DFT results

According to HSE06+SOC, the interface of GaSb with InxAl1−xAs (x = 0.9375) on a (001) GaSb substrate has a CBO (In0.9375Al0.0625As − GaSb) of -0.804 eV, a VBO (GaSb − In0.9375Al0.0625As) of 0.573 eV, a computed band gap of GaSb of 0.589 eV and a computed band gap of In0.9375Al0.0625As of 0.359 eV.
According to HSE06+SOC, the interface of AlP with AlxGa1−xP (x = 0.8125) on a (110) GaP0.875Sb0.125 substrate has a CBO (Al0.8125Ga0.1875P − AlP) of 0.109 eV, a VBO (AlP − Al0.8125Ga0.1875P) of -0.113 eV, a computed band gap of AlP of 2.195 eV and a computed band gap of Al0.8125Ga0.1875P of 2.191 eV.
According to a dielectric-dependent hybrid+SOC, the interface of KNbO3 with CaHfxTi1−xO3 (x = 0.25) on a (001) SrTiO3 substrate (remark: this method failed a lab check: barrier for electrons) has a CBO (CaHf0.25Ti0.75O3 − KNbO3) of 1.044 eV.
According to HSE06+SOC, In0.5Ga0.5P/Al0.3125Ga0.6875As on GaAs(001) has a CBO (Al0.3125Ga0.6875As − In0.5Ga0.5P) of 0.090 eV, a VBO (In0.5Ga0.5P − Al0.3125Ga0.6875As) of -0.312 eV, a computed band gap of In0.5Ga0.5P of 1.940 eV and a computed band gap of Al0.3125Ga0.6875As of 1.718 eV.
According to HSE06+SOC, the interface of InxGa1−xAs (x = 0.9375) with AlxGa1−xSb (x = 0.375) on a (001) InAs substrate has a CBO (Al0.375Ga0.625Sb − In0.9375Ga0.0625As) of 1.228 eV, a VBO (In0.9375Ga0.0625As − Al0.375Ga0.625Sb) of -0.441 eV, a computed band gap of In0.9375Ga0.0625As of 0.277 eV and a computed band gap of Al0.375Ga0.625Sb of 1.064 eV.
According to HSE06+SOC, the interface of InxGa1−xP (x = 0.5) with AlAs on a (001) In0.5Ga0.5P substrate has a CBO (AlAs − In0.5Ga0.5P) of -0.036 eV, a VBO (In0.5Ga0.5P − AlAs) of 0.084 eV, a computed band gap of In0.5Ga0.5P of 1.936 eV and a computed band gap of AlAs of 1.985 eV.
According to HSE06+SOC, Zn0.5Cd0.0625Mg0.4375S0.25Se0.75/Zn0.3125Mg0.6875S0.5Se0.5 on ZnSe(001) has a CBO (Zn0.3125Mg0.6875S0.5Se0.5 − Zn0.5Cd0.0625Mg0.4375S0.25Se0.75) of 0.153 eV, a VBO (Zn0.5Cd0.0625Mg0.4375S0.25Se0.75 − Zn0.3125Mg0.6875S0.5Se0.5) of 0.398 eV, a computed band gap of Zn0.5Cd0.0625Mg0.4375S0.25Se0.75 of 2.847 eV and a computed band gap of Zn0.3125Mg0.6875S0.5Se0.5 of 3.398 eV.
According to a dielectric-dependent hybrid+SOC, Ba0.5Pb0.5ZrO3/Ba0.5Pb0.5Hf0.75Ge0.25O3 on Ba0.5Pb0.5Hf0.75Ge0.25O3(001) (remark: this method failed a lab check: barrier for electrons) has a CBO (Ba0.5Pb0.5Hf0.75Ge0.25O3 − Ba0.5Pb0.5ZrO3) of -0.064 eV.
At the HSE06+SOC level, In0.75Al0.125Ga0.125P/In0.125Ga0.875As0.75P0.25 on GaAs(001) shows a CBO (In0.125Ga0.875As0.75P0.25 − In0.75Al0.125Ga0.125P) of -0.062 eV, a VBO (In0.75Al0.125Ga0.125P − In0.125Ga0.875As0.75P0.25) of -0.356 eV, a computed band gap of In0.75Al0.125Ga0.125P of 1.795 eV and a computed band gap of In0.125Ga0.875As0.75P0.25 of 1.377 eV.
According to HSE06+SOC, the interface of CdxMg1−xTe (x = 0.0625) with CdTe on a (001) CdTe substrate has a CBO (CdTe − Cd0.0625Mg0.9375Te) of -0.890 eV, a VBO (Cd0.0625Mg0.9375Te − CdTe) of -0.610 eV, a computed band gap of Cd0.0625Mg0.9375Te of 2.767 eV and a computed band gap of CdTe of 1.266 eV.
According to HSE06+SOC, the interface of InxGa1−xP (x = 0.875) with InAs1−xPx (x = 0.6875) on a (110) InP substrate has a CBO (InAs0.3125P0.6875 − In0.875Ga0.125P) of -0.072 eV, a VBO (In0.875Ga0.125P − InAs0.3125P0.6875) of -0.199 eV, a computed band gap of In0.875Ga0.125P of 1.314 eV and a computed band gap of InAs0.3125P0.6875 of 1.043 eV.
According to HSE06+SOC, GaSb/In0.25Al0.75P0.4375Sb0.5625 on GaSb(110) has a CBO (In0.25Al0.75P0.4375Sb0.5625 − GaSb) of 0.197 eV, a VBO (GaSb − In0.25Al0.75P0.4375Sb0.5625) of 0.544 eV, a computed band gap of GaSb of 0.593 eV and a computed band gap of In0.25Al0.75P0.4375Sb0.5625 of 1.335 eV.
According to HSE06+SOC, In0.75Ga0.25As0.1875P0.8125/GaAs on GaAs(001) has a CBO (GaAs − In0.75Ga0.25As0.1875P0.8125) of 0.142 eV, a VBO (In0.75Ga0.25As0.1875P0.8125 − GaAs) of -0.215 eV, a computed band gap of In0.75Ga0.25As0.1875P0.8125 of 1.377 eV and a computed band gap of GaAs of 1.304 eV.
According to HSE06+SOC, the interface of InxAl1−xSb (x = 0.3125) with AlxGa1−xSb (x = 0.9375) on a (001) GaSb substrate has a CBO (Al0.9375Ga0.0625Sb − In0.3125Al0.6875Sb) of -0.003 eV, a VBO (In0.3125Al0.6875Sb − Al0.9375Ga0.0625Sb) of 0.206 eV, a computed band gap of In0.3125Al0.6875Sb of 1.220 eV and a computed band gap of Al0.9375Ga0.0625Sb of 1.423 eV.
At the a dielectric-dependent hybrid+SOC level, BiAlO3/Na0.5Ag0.5SbO3 on Na0.5Ag0.5SbO3(001) (remark: this method failed a lab check: barrier for electrons) shows a CBO (Na0.5Ag0.5SbO3 − BiAlO3) of -1.098 eV.
According to HSE06+SOC, the interface of MgSe1−xTex (x = 0.25) with HgxCd1−xS (x = 0.625) on a (001) GaSb substrate has a CBO (Hg0.625Cd0.375S − MgSe0.75Te0.25) of -1.897 eV, a VBO (MgSe0.75Te0.25 − Hg0.625Cd0.375S) of -0.257 eV, a computed band gap of MgSe0.75Te0.25 of 2.912 eV and a computed band gap of Hg0.625Cd0.375S of 0.759 eV.
According to HSE06+SOC, the interface of HgxMg1−xS (x = 0.0625) with CdxMg1−xS (x = 0.125) on a (001) Zn0.5625Cd0.4375S substrate has a CBO (Cd0.125Mg0.875S − Hg0.0625Mg0.9375S) of 0.194 eV, a VBO (Hg0.0625Mg0.9375S − Cd0.125Mg0.875S) of 0.073 eV, a computed band gap of Hg0.0625Mg0.9375S of 3.779 eV and a computed band gap of Cd0.125Mg0.875S of 4.046 eV.
According to HSE06+SOC, ZnS0.0625Se0.9375/ZnS0.625Te0.375 on ZnS0.625Te0.375(001) has a CBO (ZnS0.625Te0.375 − ZnS0.0625Se0.9375) of 0.134 eV, a VBO (ZnS0.0625Se0.9375 − ZnS0.625Te0.375) of -0.456 eV, a computed band gap of ZnS0.0625Se0.9375 of 2.353 eV and a computed band gap of ZnS0.625Te0.375 of 2.031 eV.
At the HSE06+SOC level, the interface of AlSb with In0.125Al0.875As0.375Sb0.625 on a (110) InAs substrate shows a CBO (In0.125Al0.875As0.375Sb0.625 − AlSb) of -0.016 eV, a VBO (AlSb − In0.125Al0.875As0.375Sb0.625) of 0.169 eV, a computed band gap of AlSb of 1.362 eV and a computed band gap of In0.125Al0.875As0.375Sb0.625 of 1.515 eV.
At the a dielectric-dependent hybrid+SOC level, CaZrO3/BaTiO3 on CaZrO3(001) (remark: this method failed a lab check: barrier for electrons) shows a CBO (BaTiO3 − CaZrO3) of -2.168 eV.
At the HSE06+SOC level, the interface of AlxGa1−xAs (x = 0.4375) with Zn0.8125Cd0.125Mg0.0625S0.125Se0.875 on a (110) Ge substrate (remark: this method failed a lab check: barrier for electrons) shows a CBO (Zn0.8125Cd0.125Mg0.0625S0.125Se0.875 − Al0.4375Ga0.5625As) of -0.468 eV.
According to HSE06+SOC, the interface of Cd0.9375Mg0.0625S0.5Te0.5 with HgxMg1−xSe (x = 0.125) on a (001) GaSb substrate has a CBO (Hg0.125Mg0.875Se − Cd0.9375Mg0.0625S0.5Te0.5) of 0.285 eV, a VBO (Cd0.9375Mg0.0625S0.5Te0.5 − Hg0.125Mg0.875Se) of 0.826 eV, a computed band gap of Cd0.9375Mg0.0625S0.5Te0.5 of 1.411 eV and a computed band gap of Hg0.125Mg0.875Se of 2.522 eV.
According to HSE06+SOC, the interface of InxAl1−xP (x = 0.5) with AlxGa1−xAs (x = 0.875) on a (001) GaAs substrate has a CBO (Al0.875Ga0.125As − In0.5Al0.5P) of 0.049 eV, a VBO (In0.5Al0.5P − Al0.875Ga0.125As) of -0.283 eV, a computed band gap of In0.5Al0.5P of 2.199 eV and a computed band gap of Al0.875Ga0.125As of 1.965 eV.
According to a dielectric-dependent hybrid+SOC, the interface of PbTiO3 with YScO3 on a (001) K0.5Ag0.5TaO3 substrate (remark: this method failed a lab check: barrier for electrons) has a CBO (YScO3 − PbTiO3) of 3.118 eV.